Simulation summary

Compound, Symmetry, Method, Result
Na2CaPbCl6, "R3, no. 146", r2SCAN+rVV10, number of electrons in occupied 6s states per Pb atom 2.0; DOS-weighted average of E − E_VBM over occupied Pb 6s states -5.63 eV; number of electrons in occupied 6p states per Pb atom 1.2; number of electrons in occupied 3p states per Cl atom 5.7; DOS-weighted average of E − E_VBM over occupied Cl 3p states -1.55 eV
Ti2Cr4Zn3C3, C2/c, r2SCAN, "number of electrons in occupied 3d states per Ti atom 2.8; titanium 3d band centre (filled states only, Fermi level at zero) -2.36 eV; number of electrons in occupied 3d states per Cr atom 5.2; chromium 3d band centre (filled states only, Fermi level at zero) -2.34 eV; number of electrons in occupied 3d states per Zn atom 9.9; zinc 3d band centre (filled states only, Fermi level at zero) -7.12 eV"
MoF5, "Pbcm, no. 57", r2SCAN+U+rVV10, number of electrons in occupied 4d states per Mo atom 3.1; DOS-weighted average of E − E_VBM over occupied Mo 4d states -5.35 eV; number of electrons in occupied 2p states per F atom 5.4; DOS-weighted average of E − E_VBM over occupied F 2p states -4.39 eV
BaRhSb, P213, r2SCAN+rVV10, "number of electrons in occupied 5p states per Ba atom 6.0; barium 5p band centre (filled states only, Fermi level at zero) -13.71 eV; number of electrons in occupied 4d states per Rh atom 8.7; rhodium 4d band centre (filled states only, Fermi level at zero) -2.09 eV; number of electrons in occupied 5s states per Sb atom 1.7; antimony 5s band centre (filled states only, Fermi level at zero) -9.57 eV"
La2Fe3IrGe4, "P-4m2, no. 115", r2SCAN, "number of electrons in occupied 5d states per Ir atom 8.1; iridium 5d band centre (filled states only, Fermi level at zero) -3.10 eV; number of electrons in occupied 4s states per Ge atom 1.4; germanium 4s band centre (filled states only, Fermi level at zero) -9.19 eV; number of electrons in occupied 4p states per Ge atom 3.1; germanium 4p band centre (filled states only, Fermi level at zero) -3.26 eV"
Na4CuIn3O8, "C2/m, no. 12", r2SCAN, number of electrons in occupied 3d states per Cu atom 9.1; DOS-weighted average of E − E_VBM over occupied Cu 3d states -2.76 eV; number of electrons in occupied 5s states per In atom 0.6; DOS-weighted average of E − E_VBM over occupied In 5s states -4.66 eV; number of electrons in occupied 5p states per In atom 0.7; DOS-weighted average of E − E_VBM over occupied In 5p states -3.04 eV
TlCeCu2Cl8, "Cmmm, no. 65", r2SCAN+U, number of electrons in occupied 6s states per Tl atom 2.0; DOS-weighted average of E − E_VBM over occupied Tl 6s states -3.60 eV; number of electrons in occupied 6p states per Tl atom 0.7; number of electrons in occupied 5d states per Ce atom 1.9; number of electrons in occupied 4f states per Ce atom 0.9; DOS-weighted average of E − E_VBM over occupied Ce 4f states -1.30 eV
NH4Y(C2O4)(SO4)·H2O, P21/c, r2SCAN+rVV10, number of electrons in occupied 2p states per N atom 4.2; DOS-weighted average of E − E_VBM over occupied N 2p states -6.98 eV; number of electrons in occupied 1s states per H atom 0.4; DOS-weighted average of E − E_VBM over occupied H 1s states -7.13 eV; number of electrons in occupied 4d states per Y atom 1.1; DOS-weighted average of E − E_VBM over occupied Y 4d states -4.07 eV
KCaNpBr6, "P-31c, no. 163", r2SCAN+U, number of electrons in occupied 3p states per K atom 6.0; DOS-weighted average of E − E_VBM over occupied K 3p states -13.08 eV; number of electrons in occupied 6d states per Np atom 1.7; number of electrons in occupied 5f states per Np atom 4.2; DOS-weighted average of E − E_VBM over occupied Np 5f states -0.30 eV; number of electrons in occupied 4p states per Br atom 5.5
BaTl2, "P6_3/mmc, no. 194", r2SCAN, "number of electrons in occupied 5p states per Ba atom 5.9; barium 5p band centre (filled states only, Fermi level at zero) -14.36 eV; number of electrons in occupied 6s states per Tl atom 1.5; thallium 6s band centre (filled states only, Fermi level at zero) -6.57 eV; number of electrons in occupied 6p states per Tl atom 2.3; thallium 6p band centre (filled states only, Fermi level at zero) -2.08 eV"
Rh2AuBi2, P4/mbm, r2SCAN, "number of electrons in occupied 4d states per Rh atom 8.5; rhodium 4d band centre (filled states only, Fermi level at zero) -2.23 eV; number of electrons in occupied 5d states per Au atom 9.7; gold 5d band centre (filled states only, Fermi level at zero) -4.17 eV; number of electrons in occupied 6s states per Bi atom 1.8; bismuth 6s band centre (filled states only, Fermi level at zero) -11.31 eV"
Rb2GeO2S, "P-1, no. 2", r2SCAN, number of electrons in occupied 4p states per Rb atom 6.0; DOS-weighted average of E − E_VBM over occupied Rb 4p states -9.76 eV; number of electrons in occupied 4s states per Ge atom 0.7; DOS-weighted average of E − E_VBM over occupied Ge 4s states -7.39 eV; number of electrons in occupied 4p states per Ge atom 1.4; DOS-weighted average of E − E_VBM over occupied Ge 4p states -4.64 eV